DFT results

At the PBE0-D3(BJ)/SMD//B3LYP-D4 level, the reaction Si(OH)2F-OH + HF + H3O⁺ (Si–O cleavage, aq) (3 more waters included explicitly, 1 mol dm⁻³ etchant with its components already associated, proceeds associatively) (remark: this method missed its lab check; in ωB97M-V/SMD it lies below a neighboring minimum, so is no barrier from that side) shows a Gibbs energy of the second transition state relative to the separated reactants (H transfer, 25 °C) of 27.4 kJ/mol.

According to LC-ωPBE-D3(BJ)/SMD//B3LYP-D4, the aqueous cleavage of the Mo-O bond of MoO2(OH)-OMoO2OH (a cluster model of MoO3) by HF2⁻ with NH4⁺ (3 further explicit waters, etchant at 1 mol/L, its parts already together, a path on which the metal first binds the new group) (remark: this method missed its lab check; in ωB97M-V/SMD it lies below a neighboring minimum, so is no barrier from that side; includes the metal's uptake of water; the metal may hold too few waters; forms with a further bridge, which can be much lower, were left out) has a Gibbs energy of the second transition state relative to the separated reactants (Mo-O breaks and 2 H transfers, 25 °C) of 10.5 kJ/mol.

According to LC-ωPBE-D3(BJ)/SMD//B3LYP-D4, the aqueous cleavage of the Ge-Si bond of Ge(OSiH3)2(SiH3)-SiH3 (a cluster model of SiGe under its native oxide) by OH⁻ (3 further explicit waters, etchant at 1 mol/L, associative path) (remark: this method missed its lab check; no saddle was found, so a constrained structure stands in for it) has a Gibbs energy of the second transition state relative to the separated reactants (Ge-Si breaks, 25 °C) of 85.3 kJ/mol.

At the PBE0-D3(BJ)/SMD//B3LYP-D4 level, the cleavage of the Si–Ge bond by aqueous HF2⁻ in the SiH2(OH)-Ge(GeH3)3 cluster model of SiGe (plus 3 explicit H2O, etchant conc. 1 M, proceeding associatively) (remark: this method missed its lab check; in ωB97M-V/SMD it lies below a neighboring minimum, so is no barrier from that side; the vibrations don't confirm a saddle) shows a Gibbs energy of the second transition state relative to the separated reactants (Si-Ge breaks, 25 °C) of 36.7 kJ/mol.

At the DLPNO-CCSD(T)/CBS//B3LYP-D4 plus ωB97M-V/SMD solvation level, the aqueous reaction Si(OH)3-NH2 + F⁻ (Si–N cleavage, SiN_x cluster model) (no further explicit waters, etchant at 1 mol/L, associative path) (remark: this method missed its lab check; in ωB97M-V/SMD it lies below a neighboring minimum, so is no barrier from that side; with so few waters the separated reactants lie too high, so the etchant seems too reactive) shows a Gibbs energy of the second transition state relative to the separated reactants (Si-N breaks, 25 °C) of -28.0 kJ/mol.

According to DLPNO-CCSD(T)/CBS//B3LYP-D4 plus ωB97M-V/SMD solvation, the cleavage of the Si-O bond in the hydrogen silsesquioxane model cluster SiH2(OH)-OSiH3 by aqueous HF (plus 3 explicit H2O, etchant conc. 1 M, proceeding associatively) (remark: this method missed its lab check; in ωB97M-V/SMD it lies below a neighboring minimum, so is no barrier from that side) has a Gibbs energy of the second transition state relative to the separated reactants (H transfer, 25 °C) of 40.6 kJ/mol and a Gibbs energy of the third transition state relative to the separated reactants (Si-O breaks, 25 °C) of 32.4 kJ/mol.

According to r2SCAN-D4/SMD//B3LYP-D4, the aqueous cleavage of the Si-Si bond of SiH(GeH3)2-SiH3 (a cluster model of SiGe) by HF2⁻ (3 further explicit waters, etchant at 1 mol/L, associative path) (remark: this method missed its lab check; no saddle was found, so a constrained structure stands in for it) has a Gibbs energy of the second transition state relative to the separated reactants (Si-Si breaks, 25 °C) of 116.8 kJ/mol.

According to DLPNO-CCSD(T)/CBS//B3LYP-D4 plus ωB97M-V/SMD solvation, aqueous Si–H hydrolysis on silicon with HF as promoter (cluster model: Si(SiH3)3-H) (plus 3 explicit H2O, etchant conc. 1 M, proceeding associatively) (remark: this method missed its lab check; in ωB97M-V/SMD it lies below a neighboring minimum, so is no barrier from that side) has a Gibbs energy of the second transition state relative to the separated reactants (Si-H breaks and H transfer, 25 °C) of 140.8 kJ/mol.

According to ωB97M-V/C-PCM//B3LYP-D4, the Si–O bond-breaking step in the wet etching of SiO2 (modeled by the Si(OH)3-OSi(OH)3 cluster) by aqueous HF with H3PO4 (3 more waters included explicitly, 1 mol dm⁻³ etchant with its components already associated, proceeds associatively) (remark: this method missed its lab check; in ωB97M-V/SMD it lies below a neighboring minimum, so is no barrier from that side) has a Gibbs energy of the second transition state relative to the separated reactants (H transfer, 25 °C) of 32.0 kJ/mol.

At the ωB97M-V/C-PCM//B3LYP-D4 level, F⁻-induced Ge-Ge bond breaking in Ge(GeH3)2F-GeH3 (a germanium cluster model) in water (plus 3 explicit H2O, etchant conc. 1 M, proceeding associatively) (remark: this method missed its lab check; the vibrations don't confirm a saddle) shows a Gibbs energy of the second transition state relative to the separated reactants (Ge-O forms and Ge-Ge breaks, 25 °C) of 107.4 kJ/mol.

At the ωB97M-V/C-PCM//B3LYP-D4 level, the aqueous cleavage of the Si-Ge bond of SiH(GeH3)2-GeH3 (a cluster model of SiGe) by F⁻ (3 further explicit waters, etchant at 1 mol/L, associative path) (remark: this method missed its lab check; no saddle was found, so a constrained structure stands in for it) shows a Gibbs energy of the second transition state relative to the separated reactants (Si-Ge breaks, 25 °C) of 73.3 kJ/mol.

At the ωB97M-V/SMD//B3LYP-D4 level, the aqueous cleavage of the Si-O bond of Si(OH)2F-OSiH3 (a cluster model of SiO2) by acid hydrolysis with H3O⁺ (2 further explicit waters, etchant at 1 mol/L, associative path) (remark: this method missed its lab check; in ωB97M-V/SMD it lies below a neighboring minimum, so is no barrier from that side; the vibrations don't confirm a saddle; probably too high, as the hydronium must stay beside the bond) shows a Gibbs energy of the second transition state relative to the separated reactants (H transfer, 25 °C) of 74.1 kJ/mol.

According to DLPNO-CCSD(T)/CBS//B3LYP-D4 plus ωB97M-V/SMD solvation, the aqueous cleavage of the B-O bond of B(OH)2-OPO(OH)2 (a cluster model of borophosphosilicate glass) by OH⁻ (plus 3 explicit H2O, etchant conc. 1 M, proceeding associatively) (remark: this method missed its lab check; in ωB97M-V/SMD it lies below a neighboring minimum, so is no barrier from that side) has a Gibbs energy of the second transition state relative to the separated reactants (H transfer, 25 °C) of -71.7 kJ/mol.

At the ωB97M-V/C-PCM//B3LYP-D4 level, the aqueous cleavage of the Si-O bond of Si(OSiH3)F2-OSiH3 (a cluster model of SiO2) by HF (2 further explicit waters, etchant at 1 mol/L, associative path) (remark: this method missed its lab check; in ωB97M-V/SMD it lies below a neighboring minimum, so is no barrier from that side) shows a Gibbs energy of the second transition state relative to the separated reactants (H transfer, 25 °C) of 43.9 kJ/mol and a Gibbs energy of the third transition state relative to the separated reactants (Si-O breaks, 25 °C) of 45.3 kJ/mol.

At the PBE0-D3(BJ)/SMD//B3LYP-D4 level, the aqueous cleavage of the Si-O bond of Si(OH)2F-OSiH3 (a cluster model of SiO2) by water (helped by F⁻) (3 further explicit waters, etchant at 1 mol/L, associative path) (remark: this method missed its lab check; in ωB97M-V/SMD it lies below a neighboring minimum, so is no barrier from that side; the vibrations don't confirm a saddle) shows a Gibbs energy of the second transition state relative to the separated reactants (H transfer, 25 °C) of 35.1 kJ/mol.

At the r2SCAN-D4/SMD//B3LYP-D4 level, the silicon nitride wet-etch step in which water, aided by HF, cleaves the Si-N bond of the model cluster Si(OH)3-N(SiH3)2 in aqueous solution (plus 3 explicit H2O, etchant conc. 1 M, proceeding associatively) (remark: this method missed its lab check; in ωB97M-V/SMD it lies below a neighboring minimum, so is no barrier from that side) shows a Gibbs energy of the second transition state relative to the separated reactants (Si-N breaks and H transfer, 25 °C) of 47.1 kJ/mol.